{"formula": "Au2BaSiSe2Te2", "sg": "C2, #5", "case": "with the lattice vectors of BaAg2SiSe2Te2", "xc": "HSE06 hybrid DFT", "lowest optical phonon at the zone centre (negative if imaginary) [cm⁻¹]": 24.33}
{"formula": "potassium germyl", "sg": "R3m, #160", "xc": "PET-OMAD-S (machine-learned potential)", "lowest optical phonon at the zone centre (negative if imaginary) [cm⁻¹]": 38.33}
{"formula": "β-vanadium pentoxide", "case": "-1.2% (001) biaxial strain", "xc": "rVV10", "lowest optical phonon at the zone centre (negative if imaginary) [cm⁻¹]": 90.00}
{"formula": "Ag2RbFrTe2", "sg": "P-3m1, #164", "case": "under 3 GPa", "xc": "DFT (PBEsol)", "lowest optical phonon at the zone centre (negative if imaginary) [cm⁻¹]": 45.78}
{"formula": "In2AgAuPd", "sg": "P3m1, #156", "xc": "r2SCAN meta-GGA", "lowest optical phonon at the zone centre (negative if imaginary) [cm⁻¹]": 54.84}
{"formula": "chalcopyrite cadmium silicon phosphide", "xc": "BLYP", "lowest optical phonon at the zone centre (negative if imaginary) [cm⁻¹]": 69.95}
{"formula": "Sn4MgSeTe4", "sg": "I4mm, #107", "xc": "PET-OMat-S (machine-learned potential)", "lowest optical phonon at the zone centre (negative if imaginary) [cm⁻¹]": -59.10}
{"formula": "Ruddlesden-Popper ZrBa2O4", "sg": "I4/mmm, #139", "case": "-4.5% (001) biaxial strain", "xc": "r2SCAN meta-GGA", "lowest optical phonon at the zone centre (negative if imaginary) [cm⁻¹]": 96.10, "mean electronic relative permittivity": 4.200, "long-wavelength refractive index (mean over directions)": 2.049, "birefringence (extraordinary less ordinary index)": -0.011}
{"formula": "IrYH6", "sg": "R-3m, #166", "xc": "rVV10", "lowest optical phonon at the zone centre (negative if imaginary) [cm⁻¹]": 59.01}
{"formula": "GaPt5P", "sg": "P4/mmm, #123", "xc": "HSE06 hybrid DFT", "lowest optical phonon at the zone centre (negative if imaginary) [cm⁻¹]": 59.20}
{"formula": "Al4GaN2As3", "sg": "R3m, #160", "case": "-0.75% (0001) biaxial strain", "xc": "r2SCAN meta-GGA", "lowest optical phonon at the zone centre (negative if imaginary) [cm⁻¹]": 51.67}
{"formula": "Ti2Sn3S7Se3", "sg": "P3m1", "case": "+1.5% uniaxial strain along [11-20]", "xc": "PET-OMAD-S+D3(BJ) (machine-learned potential)", "lowest optical phonon at the zone centre (negative if imaginary) [cm⁻¹]": 20.47}